DFT results

A Ga atom (bonded to 4 O; 3.10 Å from the defect) at an O vacancy (charge +2; the missing O was bonded to 1 Ga and 3 Zn; nearest metals Zn at 2.1 Å, Zn at 2.1 Å, Ga at 2.1 Å, Zn at 2.3 Å and Ga at 3.1 Å) in non-crystalline InGaZnO4 was studied in r2SCAN (remark: not checked against measurements; a learned potential made the glass; without the cell's charged background, about 0.2 eV higher per unit of positive charge; with the core hole its sign may differ), where its Ga 1s binding energy shift in the initial-state approximation, relative to the Ga mean in the pristine film equals 0.21 eV and its initial-state ΔBE(Ga 1s) vs. the same atom without the defect equals 0.27 eV.